1. unsupported (100) nanosheet comprising 6 cationic layers of orthorhombic Pca21-HfO2, polar axis c, 1×2 cell, bare, doped with 1 Zr for Hf per 51 Å² cell, dopants in the outermost cation layer: LDA on r2SCAN+rVV10 geometries (remark: not checked against measurements) solution energy (taking up monoclinic ZrO2 and giving off monoclinic HfO2) -0.121 eV per Zr, doping-induced shift of the dopant-side vacuum level relative to the far-side vacuum level -0.05 eV
2. unsupported 6-cation-layer slab model of the rutile (P42/mnm) TiO2 (110) surface, 2×1 cell, bare, doped with 1 Zr for Ti per 38 Å² cell, dopants in the middle layers: LDA on r2SCAN+rVV10 geometries (remark: not checked against measurements) solution energy (taking up monoclinic ZrO2 and giving off rutile TiO2) 0.589 eV per Zr, absolute change in vacuum-level offset upon doping 0.21 eV